Compound & Functional & Remark & Density [g/cm³] & Young's modulus [GPa] & Mean coordination & Mean bond length [Å] & Formation energy [eV/atom] \\
\hline
a-PTeSe (atomic ratio P:Te:Se = 10:40:50) & r²SCAN+rVV10 & a learned potential made the glass & 4.856 & 17.4 & 2.24 & 2.540 & 0.0788 \\